Relaxed structures from a DFT study of the reaction O-Zr(NMe2)3* + H2O → O-Zr(NMe2)2(OH)* + HNMe2 (co-reactant's ligand exchange; following O-H* + Zr(NMe2)4 → O-Zr(NMe2)3* + HNMe2; the grafted Zr is bonded to two O and one OH of the surface) on hydroxylated monoclinic ZrO2(001), with 7.5 bridging OH per nm²

They can include metastable forms, forms that only their symmetry keeps from distorting, and reference structures, such as a clean host or a free molecule. Many lattices were held, and may come from another functional. Learned potentials proposed many of the starting structures, and made any amorphous part.

A slab (6 C, 35 H, 3 N, 73 O and 33 Zr atoms), relaxed in r2SCAN+rVV10 with the first 36 atoms held:
150
Lattice="10.2553 0 0 0 10.4642 0 0 0 30" pbc="T T F"
H 3.344 1.965 6.001
H 8.471 1.965 6.001
H 3.344 7.197 6
H 8.47 7.197 6.002
O 3.894 1.322 6.456
O 9.021 1.323 6.457
O 3.894 6.554 6.456
O 9.021 6.554 6.456
H 0.603 0.282 6.557
H 5.73 0.278 6.562
H 0.602 5.511 6.561
H 5.73 5.51 6.561
O 4.349 3.903 6.783
O 9.478 3.904 6.783
O 4.349 9.136 6.783
O 9.477 9.136 6.783
O 1.222 0.825 7.076
O 6.349 0.824 7.078
O 1.222 6.057 7.077
O 6.349 6.056 7.077
Zr 3.026 5.014 7.702
Zr 8.153 5.014 7.702
Zr 3.026 10.246 7.702
Zr 8.154 10.246 7.702
Zr 5.121 2.435 7.93
Zr 10.249 2.435 7.93
Zr 5.122 7.667 7.93
Zr 10.249 7.667 7.93
O 1.74 3.493 8.247
O 6.868 3.492 8.246
O 1.74 8.725 8.247
O 6.868 8.724 8.246
O 3.649 1.244 9.036
O 8.777 1.244 9.037
O 3.649 6.476 9.036
O 8.777 6.476 9.036
O 4.072 3.927 9.345
O 9.2 3.925 9.345
O 4.072 9.157 9.327
O 9.198 9.154 9.331
O 0.861 1.641 9.835
O 0.862 6.867 9.846
O 5.985 1.652 9.851
O 5.982 6.881 9.861
Zr 2.495 2.801 10.241
Zr 7.622 2.811 10.248
Zr 2.504 8.024 10.231
Zr 7.633 8.027 10.238
Zr 4.76 0.222 10.664
Zr 9.882 0.224 10.665
Zr 4.777 5.446 10.691
Zr 9.901 5.449 10.685
O 1.328 4.286 11.007
O 6.464 4.304 10.998
O 1.312 9.512 10.972
O 6.445 9.519 10.978
O 3.19 1.336 11.609
O 8.309 1.338 11.627
O 3.192 6.563 11.645
O 8.322 6.561 11.638
O 3.671 3.879 11.939
O 8.797 3.884 11.943
O 3.66 9.096 11.888
O 8.782 9.099 11.908
O 0.405 0.932 12.534
O 5.507 0.896 12.576
O 5.519 6.119 12.616
O 0.414 6.15 12.581
Zr 2.094 10.232 12.834
Zr 2.118 4.999 12.903
Zr 7.256 4.997 12.933
Zr 7.208 10.208 12.864
Zr 4.368 2.436 13.314
Zr 9.461 2.411 13.304
Zr 9.44 7.625 13.308
Zr 4.334 7.653 13.298
O 6.094 3.481 13.642
O 0.905 3.529 13.67
O 0.856 8.786 13.675
O 6.001 8.751 13.671
O 2.795 1.287 14.175
O 7.889 1.281 14.209
O 7.883 6.534 14.242
O 2.762 6.547 14.268
O 3.201 9.215 14.432
O 8.328 9.202 14.478
O 3.247 4.009 14.553
O 8.425 3.977 14.6
O 10.21 1.666 15.244
O 5.07 1.795 15.34
O 10.162 7.013 15.332
O 5.006 7.054 15.396
Zr 1.654 2.761 15.547
Zr 1.673 8.03 15.525
Zr 6.895 2.757 15.588
Zr 6.865 7.962 15.605
Zr 3.824 0.207 15.781
Zr 8.919 0.181 15.835
Zr 3.864 5.485 15.951
Zr 9.08 5.418 16.104
O 5.68 4.452 16.25
O 0.533 9.673 16.402
O 5.64 9.657 16.392
O 0.558 4.206 16.51
H 6.309 5.158 16.568
O 2.435 1.215 16.732
H 1.192 10.341 16.709
O 7.534 1.218 16.76
O 2.184 6.434 16.788
O 7.457 6.442 16.784
H 6.275 10.3 16.783
O 3.004 9.033 16.971
O 8.101 9.05 17.037
O 2.962 3.691 17.084
O 8.039 3.798 17.129
H 3.747 8.463 17.2
H 3.577 3.022 17.403
H 8.67 8.423 17.492
H 7.524 4.035 17.906
H 0.281 8.008 18.041
H 0.593 1.282 18.176
Zr 1.698 5.031 18.24
H 9.533 2.473 18.28
N 9.92 5.985 18.347
N 3.981 5.645 18.366
H 4.896 3.74 18.651
H 5.065 7.466 18.683
C 0.064 1.964 18.842
C 10.06 7.372 18.791
H 3.285 7.607 18.766
H 5.936 5.124 18.994
C 4.134 6.957 18.988
H 2.709 1.676 19.101
C 4.9 4.753 19.062
H 9.078 7.801 19.054
H 9.05 4.258 19.239
N 1.052 2.928 19.363
C 9.108 5.337 19.387
H 8.082 5.737 19.368
H 9.872 1.374 19.652
H 0.406 7.434 19.713
C 2.224 2.221 19.913
H 0.636 3.435 20.144
H 4.656 4.684 20.136
H 4.191 6.871 20.088
O 1.783 5.344 20.237
H 2.911 2.946 20.351
H 9.527 5.526 20.386
H 1.93 1.5 20.686
H 2.433 5.897 20.676

A slab (6 C, 35 H, 3 N, 73 O and 33 Zr atoms), relaxed in r2SCAN+rVV10 with the first 36 atoms held:
150
Lattice="10.2553 0 0 0 10.4642 0 0 0 30" pbc="T T F"
H 3.344 1.965 6.001
H 8.471 1.965 6.001
H 3.344 7.197 6
H 8.47 7.197 6.002
O 3.894 1.322 6.456
O 9.021 1.323 6.457
O 3.894 6.554 6.456
O 9.021 6.554 6.456
H 0.603 0.282 6.557
H 5.73 0.278 6.562
H 0.602 5.511 6.561
H 5.73 5.51 6.561
O 4.349 3.903 6.783
O 9.478 3.904 6.783
O 4.349 9.136 6.783
O 9.477 9.136 6.783
O 1.222 0.825 7.076
O 6.349 0.824 7.078
O 1.222 6.057 7.077
O 6.349 6.056 7.077
Zr 3.026 5.014 7.702
Zr 8.153 5.014 7.702
Zr 3.026 10.246 7.702
Zr 8.154 10.246 7.702
Zr 5.121 2.435 7.93
Zr 10.249 2.435 7.93
Zr 5.122 7.667 7.93
Zr 10.249 7.667 7.93
O 1.74 3.493 8.247
O 6.868 3.492 8.246
O 1.74 8.725 8.247
O 6.868 8.724 8.246
O 3.649 1.244 9.036
O 8.777 1.244 9.037
O 3.649 6.476 9.036
O 8.777 6.476 9.036
O 4.071 3.927 9.345
O 9.202 3.926 9.343
O 4.068 9.155 9.331
O 9.201 9.154 9.331
O 0.867 1.634 9.835
O 5.982 1.657 9.85
O 0.864 6.863 9.844
O 5.981 6.887 9.859
Zr 2.497 2.801 10.241
Zr 7.622 2.81 10.244
Zr 2.5 8.027 10.234
Zr 7.635 8.028 10.239
Zr 4.759 0.223 10.666
Zr 9.888 0.223 10.665
Zr 4.778 5.449 10.687
Zr 9.895 5.451 10.685
O 1.321 4.283 11.009
O 6.474 4.318 10.981
O 1.303 9.498 10.998
O 6.457 9.53 10.962
O 3.187 1.34 11.621
O 8.317 1.338 11.622
O 3.191 6.571 11.647
O 8.32 6.56 11.648
O 3.668 3.881 11.935
O 8.803 3.884 11.935
O 3.653 9.115 11.899
O 8.792 9.09 11.909
O 0.405 0.932 12.541
O 5.515 0.896 12.559
O 5.521 6.123 12.603
O 0.417 6.16 12.583
Zr 7.227 10.222 12.847
Zr 2.112 4.996 12.896
Zr 7.253 4.997 12.92
Zr 2.082 10.222 12.867
Zr 4.355 2.415 13.302
Zr 9.481 2.426 13.306
Zr 9.452 7.627 13.329
Zr 4.336 7.663 13.288
O 6.09 3.458 13.589
O 6.011 8.768 13.636
O 0.911 3.541 13.683
O 0.848 8.787 13.733
O 2.778 1.281 14.198
O 7.916 1.283 14.202
O 2.744 6.541 14.275
O 7.897 6.535 14.269
O 3.194 9.208 14.468
O 8.333 9.21 14.467
O 3.244 3.999 14.552
O 8.398 3.994 14.565
O 0 1.678 15.25
O 5.09 1.752 15.296
O 5.019 7.07 15.277
O 10.174 6.991 15.395
Zr 6.881 2.754 15.539
Zr 1.671 2.806 15.594
Zr 1.689 8.001 15.594
Zr 6.844 8 15.563
Zr 3.807 0.223 15.811
Zr 8.957 0.189 15.823
Zr 3.86 5.517 15.88
O 5.673 4.44 16.132
Zr 8.983 5.436 16.115
O 5.637 9.671 16.376
O 0.48 4.224 16.485
H 6.295 5.085 16.548
O 0.546 9.662 16.455
O 2.513 1.348 16.779
O 7.639 1.279 16.763
O 7.349 6.466 16.8
H 6.271 10.266 16.824
O 2.285 6.413 16.868
H 1.172 10.285 16.876
O 3.016 9.04 17.02
O 8.081 9.075 16.998
O 7.945 3.813 17.123
O 3.079 3.943 17.178
H 3.704 8.445 17.35
H 8.422 3.075 17.518
H 3.54 3.163 17.51
H 8.599 8.475 17.54
O 4.787 6.385 17.915
H 5.766 6.352 17.97
H 0.066 7.934 18.117
Zr 1.448 4.951 18.296
N 9.709 5.91 18.398
H 9.746 2.369 18.593
H 0.768 1.151 18.724
H 4.369 6.089 18.743
C 9.78 7.304 18.829
H 8.764 7.705 18.991
H 2.596 7.909 18.966
C 0.352 2.059 19.192
H 2.939 1.718 19.259
N 1.345 3.107 19.277
H 8.928 4.146 19.32
C 8.913 5.229 19.43
H 7.861 5.548 19.378
H 0.034 7.399 19.798
C 2.563 2.566 19.855
H 3.35 3.327 19.911
N 2.348 6.033 19.904
C 2.699 7.444 19.945
H 10.226 1.769 20.185
H 3.733 7.605 20.3
H 9.295 5.471 20.434
H 2.053 7.997 20.647
H 2.4 2.198 20.881
H 1.996 4.506 21.33
C 2.369 5.528 21.274
H 3.383 5.557 21.708
H 1.732 6.15 21.925

A slab (6 C, 35 H, 3 N, 73 O and 33 Zr atoms), relaxed in r2SCAN+rVV10 with the first 36 atoms held:
150
Lattice="10.2553 0 0 0 10.4642 0 0 0 30" pbc="T T F"
H 3.344 1.965 6.001
H 8.471 1.965 6.001
H 3.344 7.197 6
H 8.47 7.197 6.002
O 3.894 1.322 6.456
O 9.021 1.323 6.457
O 3.894 6.554 6.456
O 9.021 6.554 6.456
H 0.603 0.282 6.557
H 5.73 0.278 6.562
H 0.602 5.511 6.561
H 5.73 5.51 6.561
O 4.349 3.903 6.783
O 9.478 3.904 6.783
O 4.349 9.136 6.783
O 9.477 9.136 6.783
O 1.222 0.825 7.076
O 6.349 0.824 7.078
O 1.222 6.057 7.077
O 6.349 6.056 7.077
Zr 3.026 5.014 7.702
Zr 8.153 5.014 7.702
Zr 3.026 10.246 7.702
Zr 8.154 10.246 7.702
Zr 5.121 2.435 7.93
Zr 10.249 2.435 7.93
Zr 5.122 7.667 7.93
Zr 10.249 7.667 7.93
O 1.74 3.493 8.247
O 6.868 3.492 8.246
O 1.74 8.725 8.247
O 6.868 8.724 8.246
O 3.649 1.244 9.036
O 8.777 1.244 9.037
O 3.649 6.476 9.036
O 8.777 6.476 9.036
O 4.074 3.925 9.336
O 9.197 3.926 9.34
O 4.069 9.156 9.337
O 9.201 9.155 9.336
O 0.863 1.641 9.847
O 5.985 1.649 9.845
O 0.858 6.875 9.848
O 5.987 6.878 9.85
Zr 2.502 2.802 10.238
Zr 7.624 2.804 10.243
Zr 2.498 8.03 10.239
Zr 7.632 8.029 10.24
Zr 4.764 0.222 10.667
Zr 9.898 0.218 10.677
Zr 4.774 5.449 10.683
Zr 9.886 5.454 10.674
O 1.321 4.297 10.98
O 6.459 4.294 10.995
O 1.32 9.509 11
O 6.458 9.53 10.971
O 3.191 1.335 11.626
O 8.319 1.335 11.634
O 3.192 6.571 11.638
O 8.318 6.566 11.635
O 3.662 3.877 11.913
O 8.791 3.88 11.931
O 3.665 9.115 11.922
O 8.799 9.096 11.92
O 0.397 0.901 12.57
O 5.534 0.913 12.556
O 0.402 6.149 12.576
O 5.527 6.138 12.583
Zr 2.091 4.986 12.865
Zr 7.257 5.008 12.905
Zr 2.108 10.227 12.891
Zr 7.224 10.211 12.864
Zr 4.351 2.407 13.297
Zr 9.454 2.407 13.305
Zr 4.339 7.658 13.298
Zr 9.485 7.65 13.324
O 0.895 3.502 13.629
O 6.041 8.726 13.623
O 6.032 3.552 13.666
O 0.913 8.758 13.708
O 2.784 1.285 14.215
O 7.859 1.295 14.231
O 2.745 6.532 14.241
O 7.948 6.528 14.245
O 3.212 3.974 14.49
O 3.238 9.225 14.537
O 8.354 9.226 14.493
O 8.389 3.989 14.561
O 10.158 1.718 15.278
O 5.058 1.793 15.274
O 5.05 6.979 15.289
O 10.215 7.027 15.391
Zr 1.642 2.767 15.559
Zr 6.85 2.804 15.562
Zr 1.73 8.032 15.61
Zr 6.857 7.954 15.563
Zr 3.836 5.431 15.789
Zr 8.871 0.219 15.87
Zr 3.81 0.276 15.925
Zr 9.036 5.448 16.045
O 5.613 9.555 16.303
O 0.587 4.324 16.373
O 5.641 4.465 16.378
O 0.487 9.68 16.383
H 6.29 5.181 16.63
H 1.112 10.355 16.741
O 7.407 1.234 16.788
O 2.32 1.277 16.752
O 2.443 6.433 16.847
O 7.435 6.459 16.767
H 6.248 10.132 16.767
O 8.05 9.084 17.047
O 8.071 3.795 17.052
O 3.075 3.852 17.111
O 2.937 9.09 17.117
H 3.632 3.164 17.505
H 3.54 8.448 17.507
H 8.639 8.462 17.483
H 5.885 1.236 17.766
O 4.903 1.248 17.917
H 7.668 3.931 17.914
H 0.207 7.901 18.041
H 9.63 2.568 18.169
Zr 1.468 4.922 18.241
N 9.761 5.913 18.418
H 0.478 1.223 18.558
H 4.326 6.604 18.599
H 4.73 0.835 18.771
C 9.936 7.318 18.803
C 0.059 2.176 18.927
H 8.96 7.788 19.004
N 1.118 3.122 19.227
H 7.819 5.698 19.25
H 8.866 4.247 19.397
C 8.849 5.338 19.415
H 2.52 1.592 19.587
C 3.916 6.591 19.616
N 2.699 5.824 19.674
H 0.256 7.422 19.736
H 9.721 1.935 19.827
H 3.764 7.641 19.928
C 2.113 2.496 20.075
H 2.939 3.183 20.281
H 4.698 6.174 20.274
H 9.14 5.637 20.433
H 1.685 2.176 21.04
C 2.206 5.747 21.037
H 1.288 5.147 21.087
H 1.975 6.744 21.449
H 2.938 5.278 21.718

A slab (6 C, 35 H, 3 N, 73 O and 33 Zr atoms), relaxed in r2SCAN+rVV10 with the first 36 atoms held:
150
Lattice="10.2553 0 0 0 10.4642 0 0 0 30" pbc="T T F"
H 3.344 1.965 6.001
H 8.471 1.965 6.001
H 3.344 7.197 6
H 8.47 7.197 6.002
O 3.894 1.322 6.456
O 9.021 1.323 6.457
O 3.894 6.554 6.456
O 9.021 6.554 6.456
H 0.603 0.282 6.557
H 5.73 0.278 6.562
H 0.602 5.511 6.561
H 5.73 5.51 6.561
O 4.349 3.903 6.783
O 9.478 3.904 6.783
O 4.349 9.136 6.783
O 9.477 9.136 6.783
O 1.222 0.825 7.076
O 6.349 0.824 7.078
O 1.222 6.057 7.077
O 6.349 6.056 7.077
Zr 3.026 5.014 7.702
Zr 8.153 5.014 7.702
Zr 3.026 10.246 7.702
Zr 8.154 10.246 7.702
Zr 5.121 2.435 7.93
Zr 10.249 2.435 7.93
Zr 5.122 7.667 7.93
Zr 10.249 7.667 7.93
O 1.74 3.493 8.247
O 6.868 3.492 8.246
O 1.74 8.725 8.247
O 6.868 8.724 8.246
O 3.649 1.244 9.036
O 8.777 1.244 9.037
O 3.649 6.476 9.036
O 8.777 6.476 9.036
O 4.074 3.925 9.337
O 9.198 3.926 9.341
O 4.07 9.156 9.336
O 9.202 9.155 9.335
O 0.863 1.641 9.847
O 5.984 1.65 9.847
O 0.858 6.874 9.849
O 5.986 6.879 9.853
Zr 2.502 2.801 10.238
Zr 7.624 2.804 10.243
Zr 2.499 8.029 10.238
Zr 7.632 8.03 10.24
Zr 4.763 0.221 10.666
Zr 9.898 0.218 10.676
Zr 4.774 5.448 10.684
Zr 9.886 5.454 10.675
O 1.321 4.295 10.981
O 6.46 4.295 10.995
O 1.321 9.509 11
O 6.46 9.531 10.969
O 3.19 1.334 11.625
O 8.319 1.335 11.633
O 3.192 6.57 11.638
O 8.319 6.566 11.636
O 3.663 3.876 11.913
O 8.793 3.88 11.932
O 3.666 9.114 11.921
O 8.799 9.096 11.919
O 0.397 0.901 12.571
O 5.532 0.91 12.557
O 0.402 6.147 12.578
O 5.525 6.133 12.589
Zr 2.092 4.985 12.866
Zr 7.257 5.007 12.907
Zr 2.107 10.226 12.89
Zr 7.224 10.211 12.863
Zr 4.352 2.407 13.297
Zr 9.456 2.406 13.305
Zr 9.483 7.649 13.323
Zr 4.34 7.659 13.298
O 0.896 3.502 13.631
O 6.045 8.719 13.617
O 6.037 3.547 13.664
O 0.912 8.755 13.706
O 2.785 1.285 14.214
O 7.862 1.294 14.23
O 2.747 6.531 14.24
O 7.948 6.525 14.246
O 3.214 3.974 14.49
O 3.238 9.225 14.533
O 8.356 9.224 14.49
O 8.391 3.987 14.562
O 10.16 1.716 15.279
O 5.058 1.795 15.274
O 5.048 6.986 15.299
O 10.214 7.025 15.394
Zr 1.645 2.764 15.56
Zr 6.851 2.8 15.562
Zr 1.731 8.028 15.608
Zr 6.859 7.954 15.564
Zr 3.836 5.431 15.79
Zr 8.876 0.215 15.866
Zr 3.813 0.273 15.922
Zr 9.036 5.444 16.044
O 5.629 9.572 16.285
O 0.586 4.319 16.379
O 5.642 4.464 16.375
O 0.493 9.678 16.383
H 6.292 5.179 16.628
H 6.266 10.178 16.712
H 1.118 10.357 16.734
O 7.407 1.224 16.784
O 2.321 1.273 16.751
O 2.437 6.431 16.841
O 7.436 6.454 16.768
O 8.058 9.077 17.044
O 8.071 3.789 17.053
O 3.074 3.85 17.111
O 2.951 9.084 17.111
H 3.633 3.163 17.502
H 3.552 8.439 17.5
H 8.658 8.453 17.462
H 5.882 1.218 17.786
O 4.9 1.236 17.921
H 7.665 3.93 17.912
H 0.225 7.892 18.051
H 9.634 2.569 18.175
Zr 1.467 4.923 18.245
N 9.763 5.912 18.428
H 0.485 1.229 18.572
H 4.382 6.505 18.551
H 4.712 0.811 18.765
C 9.945 7.316 18.81
C 0.059 2.18 18.938
H 8.971 7.794 19.002
N 1.112 3.131 19.246
H 7.817 5.707 19.251
H 8.855 4.25 19.4
C 8.844 5.341 19.419
H 2.501 1.6 19.647
C 3.981 6.525 19.571
N 2.732 5.814 19.654
H 0.257 7.418 19.749
H 9.717 1.938 19.835
H 3.879 7.586 19.867
C 2.091 2.513 20.115
H 4.751 6.085 20.228
H 2.919 3.197 20.321
H 9.132 5.637 20.439
C 2.243 5.783 21.019
H 1.648 2.209 21.078
H 1.299 5.225 21.083
H 2.058 6.797 21.413
H 2.954 5.294 21.706

A slab (6 C, 35 H, 3 N, 73 O and 33 Zr atoms), relaxed in r2SCAN+rVV10 with the first 36 atoms held:
150
Lattice="10.2553 0 0 0 10.4642 0 0 0 30" pbc="T T F"
H 3.344 1.965 6.001
H 8.471 1.965 6.001
H 3.344 7.197 6
H 8.47 7.197 6.002
O 3.894 1.322 6.456
O 9.021 1.323 6.457
O 3.894 6.554 6.456
O 9.021 6.554 6.456
H 0.603 0.282 6.557
H 5.73 0.278 6.562
H 0.602 5.511 6.561
H 5.73 5.51 6.561
O 4.349 3.903 6.783
O 9.478 3.904 6.783
O 4.349 9.136 6.783
O 9.477 9.136 6.783
O 1.222 0.825 7.076
O 6.349 0.824 7.078
O 1.222 6.057 7.077
O 6.349 6.056 7.077
Zr 3.026 5.014 7.702
Zr 8.153 5.014 7.702
Zr 3.026 10.246 7.702
Zr 8.154 10.246 7.702
Zr 5.121 2.435 7.93
Zr 10.249 2.435 7.93
Zr 5.122 7.667 7.93
Zr 10.249 7.667 7.93
O 1.74 3.493 8.247
O 6.868 3.492 8.246
O 1.74 8.725 8.247
O 6.868 8.724 8.246
O 3.649 1.244 9.036
O 8.777 1.244 9.037
O 3.649 6.476 9.036
O 8.777 6.476 9.036
O 4.074 3.925 9.336
O 9.197 3.926 9.341
O 4.069 9.156 9.337
O 9.201 9.155 9.336
O 0.862 1.641 9.847
O 5.984 1.649 9.846
O 0.857 6.874 9.848
O 5.987 6.878 9.851
Zr 2.502 2.801 10.238
Zr 7.624 2.803 10.243
Zr 2.498 8.029 10.239
Zr 7.632 8.029 10.24
Zr 4.763 0.221 10.667
Zr 9.897 0.218 10.677
Zr 4.774 5.448 10.684
Zr 9.885 5.454 10.675
O 1.32 4.295 10.981
O 6.459 4.294 10.996
O 1.319 9.509 11
O 6.458 9.529 10.97
O 3.19 1.334 11.626
O 8.318 1.334 11.634
O 3.191 6.57 11.638
O 8.317 6.565 11.635
O 3.662 3.876 11.913
O 8.791 3.879 11.931
O 3.665 9.114 11.922
O 8.798 9.095 11.92
O 0.396 0.9 12.571
O 5.533 0.911 12.556
O 0.4 6.147 12.577
O 5.525 6.134 12.586
Zr 2.089 4.984 12.865
Zr 7.256 5.006 12.907
Zr 2.106 10.225 12.892
Zr 7.222 10.209 12.864
Zr 4.35 2.406 13.297
Zr 9.453 2.405 13.306
Zr 9.482 7.649 13.324
Zr 4.338 7.656 13.298
O 0.894 3.501 13.63
O 6.039 8.724 13.623
O 6.033 3.548 13.666
O 0.911 8.756 13.708
O 2.784 1.283 14.215
O 7.859 1.292 14.231
O 2.744 6.529 14.24
O 7.947 6.525 14.245
O 3.212 3.971 14.488
O 3.236 9.223 14.536
O 8.352 9.223 14.492
O 8.389 3.986 14.562
O 10.158 1.714 15.278
O 5.058 1.79 15.274
O 5.048 6.978 15.293
O 10.214 7.023 15.392
Zr 1.643 2.761 15.559
Zr 6.85 2.799 15.563
Zr 1.728 8.027 15.61
Zr 6.856 7.951 15.565
Zr 3.833 5.427 15.789
Zr 8.872 0.214 15.869
Zr 3.81 0.271 15.925
Zr 9.035 5.444 16.045
O 5.617 9.557 16.306
O 0.585 4.316 16.377
O 5.64 4.461 16.376
O 0.489 9.677 16.384
H 6.288 5.177 16.627
H 1.114 10.354 16.738
O 7.409 1.228 16.789
O 2.319 1.27 16.752
O 2.436 6.427 16.843
O 7.434 6.453 16.767
H 6.253 10.142 16.758
O 8.055 9.075 17.046
O 3.074 3.845 17.108
O 8.07 3.792 17.054
O 2.94 9.082 17.114
H 3.636 3.162 17.502
H 3.544 8.44 17.504
H 8.649 8.45 17.471
H 5.88 1.237 17.778
O 4.897 1.254 17.919
H 7.661 3.932 17.912
H 0.232 7.898 18.05
H 9.628 2.568 18.17
Zr 1.468 4.914 18.244
N 9.767 5.916 18.422
H 4.374 6.498 18.539
H 0.475 1.223 18.568
H 4.715 0.852 18.776
C 9.955 7.318 18.809
C 0.052 2.176 18.934
H 8.984 7.799 19.011
N 1.109 3.123 19.242
H 7.822 5.714 19.25
H 8.859 4.256 19.397
C 8.849 5.346 19.417
H 2.497 1.588 19.635
C 3.986 6.506 19.564
N 2.738 5.796 19.657
H 0.274 7.414 19.744
H 9.708 1.936 19.83
H 3.89 7.563 19.874
C 2.088 2.499 20.109
H 4.767 6.06 20.205
H 2.915 3.182 20.32
H 9.14 5.642 20.436
C 2.267 5.764 21.029
H 1.645 2.189 21.07
H 1.326 5.204 21.106
H 2.086 6.777 21.426
H 2.99 5.277 21.706

A slab (6 C, 33 H, 3 N, 72 O and 33 Zr atoms), relaxed in r2SCAN+rVV10 with the first 36 atoms held:
147
Lattice="10.2553 0 0 0 10.4642 0 0 0 30" pbc="T T F"
H 3.344 1.965 6.001
H 8.471 1.965 6.001
H 3.344 7.197 6
H 8.47 7.197 6.002
O 3.894 1.322 6.456
O 9.021 1.323 6.457
O 3.894 6.554 6.456
O 9.021 6.554 6.456
H 0.603 0.282 6.557
H 5.73 0.278 6.562
H 0.602 5.511 6.561
H 5.73 5.51 6.561
O 4.349 3.903 6.783
O 9.478 3.904 6.783
O 4.349 9.136 6.783
O 9.477 9.136 6.783
O 1.222 0.825 7.076
O 6.349 0.824 7.078
O 1.222 6.057 7.077
O 6.349 6.056 7.077
Zr 3.026 5.014 7.702
Zr 8.153 5.014 7.702
Zr 3.026 10.246 7.702
Zr 8.154 10.246 7.702
Zr 5.121 2.435 7.93
Zr 10.249 2.435 7.93
Zr 5.122 7.667 7.93
Zr 10.249 7.667 7.93
O 1.74 3.493 8.247
O 6.868 3.492 8.246
O 1.74 8.725 8.247
O 6.868 8.724 8.246
O 3.649 1.244 9.036
O 8.777 1.244 9.037
O 3.649 6.476 9.036
O 8.777 6.476 9.036
O 4.072 3.927 9.344
O 9.2 3.926 9.344
O 4.072 9.157 9.327
O 9.198 9.154 9.332
O 0.86 1.641 9.836
O 0.861 6.869 9.847
O 5.986 1.65 9.85
O 5.983 6.88 9.86
Zr 2.495 2.802 10.241
Zr 7.622 2.811 10.247
Zr 2.505 8.023 10.231
Zr 7.633 8.027 10.24
Zr 4.761 0.222 10.664
Zr 9.881 0.224 10.666
Zr 4.777 5.445 10.691
Zr 9.901 5.449 10.686
O 1.329 4.291 11.003
O 6.463 4.303 10.999
O 1.312 9.512 10.973
O 6.445 9.517 10.981
O 3.189 1.335 11.61
O 8.308 1.337 11.628
O 3.193 6.562 11.643
O 8.321 6.562 11.642
O 3.672 3.878 11.934
O 8.797 3.883 11.94
O 3.66 9.094 11.89
O 8.782 9.099 11.912
O 0.405 0.931 12.535
O 5.509 0.897 12.574
O 5.521 6.122 12.615
O 0.412 6.151 12.584
Zr 2.095 10.233 12.831
Zr 2.119 5 12.905
Zr 7.256 4.998 12.93
Zr 7.207 10.207 12.867
Zr 4.37 2.438 13.312
Zr 9.458 2.411 13.303
Zr 4.332 7.65 13.299
Zr 9.443 7.626 13.314
O 6.091 3.484 13.643
O 0.907 3.521 13.658
O 0.853 8.794 13.676
O 6 8.751 13.676
O 2.791 1.291 14.176
O 7.886 1.281 14.211
O 7.887 6.531 14.252
O 2.762 6.551 14.264
O 3.202 9.223 14.435
O 3.25 4.014 14.542
O 8.326 9.203 14.486
O 8.419 3.984 14.588
O 10.2 1.671 15.249
O 5.066 1.792 15.335
O 10.167 7.014 15.337
O 5.01 7.048 15.394
Zr 1.669 2.728 15.523
Zr 1.675 8.052 15.528
Zr 6.892 2.751 15.585
Zr 6.856 7.972 15.609
Zr 3.82 0.209 15.796
Zr 8.914 0.18 15.847
Zr 3.873 5.481 15.954
Zr 9.047 5.436 16.086
O 5.681 4.441 16.267
O 0.523 9.677 16.423
O 5.64 9.657 16.399
O 0.576 4.215 16.486
H 6.311 5.13 16.614
O 2.413 1.203 16.734
O 7.513 1.205 16.76
O 7.449 6.447 16.788
O 2.214 6.482 16.777
H 1.171 10.344 16.759
H 6.274 10.306 16.785
O 2.951 3.659 17.048
O 3.004 9.045 16.98
O 8.076 3.776 17.089
O 8.102 9.041 17.05
H 3.727 8.459 17.232
H 3.512 3 17.47
H 8.672 8.4 17.485
H 7.675 3.847 17.959
Zr 1.643 5.009 18.123
H 0.334 7.978 18.054
N 3.92 5.613 18.384
N 9.899 5.975 18.351
H 4.829 3.705 18.662
H 4.994 7.441 18.733
H 0.65 2.693 18.813
C 10.128 7.344 18.814
H 3.216 7.576 18.778
H 5.887 5.081 18.97
C 4.059 6.924 19.019
C 4.85 4.719 19.068
H 9.189 7.821 19.143
H 9.052 4.251 19.258
H 8.038 5.718 19.337
C 9.07 5.335 19.379
H 0.527 7.374 19.708
C 1.02 2.843 19.844
H 1.705 2.005 20.048
N 1.677 4.13 19.983
H 4.63 4.652 20.143
H 4.092 6.831 20.117
H 9.465 5.535 20.387
H 0.144 2.742 20.504
C 2.152 4.365 21.32
H 2.645 5.339 21.383
H 2.874 3.597 21.644
H 1.327 4.358 22.051
